First-principles data

4H-SiC grown at T = 1600 °C with anion share 0.7 and doped with Al to 10^18.65 cm^-3; VASP (PBEsol); decimal logarithm of the hole number density per cubic centimetre 17.95; log₁₀ of the concentration of compensating charges in cm⁻³ 12.98; chemical potential excess over saturation -0.912 eV